{"compound": "PbCuScS3", "space_group": "Cmcm", "method": "DFT (r2SCAN)", "volume [Å³/atom]": 20.0}